DFT results

SiP$_{2}$S$_{6}$ in bilayer form by r2SCAN+rVV10 => normal interface stiffness (K$_{nn}$) 58.3 GPa/nm, tangential stiffness 12.2 GPa/nm, interlayer gap d$_{gap}$ (nucleus to nucleus) 3.25 Å
VS$_{2}$ in bilayer form by r2SCAN+rVV10 => normal interface stiffness (K$_{nn}$) 65.0 GPa/nm, tangential stiffness 17.6 GPa/nm, interlayer gap d$_{gap}$ (nucleus to nucleus) 3.15 Å
RhNiTe$_{4}$ in bilayer form by r2SCAN+rVV10 => normal interface stiffness (K$_{nn}$) 93.5 GPa/nm, tangential stiffness 21.2 GPa/nm, interlayer gap d$_{gap}$ (nucleus to nucleus) 2.64 Å
PdS$_{2}$ in bilayer form by r2SCAN+rVV10 => normal interface stiffness (K$_{nn}$) 80.6 GPa/nm, tangential stiffness 23.1 GPa/nm, interlayer gap d$_{gap}$ (nucleus to nucleus) 2.51 Å
TiSe$_{2}$ in bilayer form by r2SCAN+rVV10 => normal interface stiffness (K$_{nn}$) 66.4 GPa/nm, tangential stiffness 22.3 GPa/nm, interlayer gap d$_{gap}$ (nucleus to nucleus) 3.06 Å
ScTe$_{3}$ in bilayer form by r2SCAN+rVV10 => normal interface stiffness (K$_{nn}$) 55.9 GPa/nm, tangential stiffness 13.4 GPa/nm, interlayer gap d$_{gap}$ (nucleus to nucleus) 3.74 Å
bilayer NbCoTe2 by r2SCAN+rVV10 => normal interface stiffness (K$_{nn}$) 54.6 GPa/nm, tangential stiffness 13.3 GPa/nm, interlayer gap d$_{gap}$ (nucleus to nucleus) 2.74 Å
LuOBr in bilayer form by r2SCAN+rVV10 (remark: this method failed a lab check: normal stiffness) => normal interface stiffness (K$_{nn}$) 39.7 GPa/nm
Mg$_{2}$Tl$_{2}$Se$_{5}$ in bilayer form by r2SCAN+rVV10 => normal interface stiffness (K$_{nn}$) 40.3 GPa/nm, tangential stiffness 8.76 GPa/nm, interlayer gap d$_{gap}$ (nucleus to nucleus) 3.01 Å
TeO$_{2}$ in bilayer form by r2SCAN+rVV10 (remark: this method failed a lab check: normal stiffness) => normal interface stiffness (K$_{nn}$) 96.6 GPa/nm
bilayer ScOBr by r2SCAN+rVV10 (remark: this method failed a lab check: normal stiffness) => normal interface stiffness (K$_{nn}$) 38.7 GPa/nm
2L-NbSe$_{2}$Br$_{2}$ (SG 12) by r2SCAN+rVV10 => normal interface stiffness (K$_{nn}$) 42.6 GPa/nm, tangential stiffness 9.83 GPa/nm, interlayer gap d$_{gap}$ (nucleus to nucleus) 2.25 Å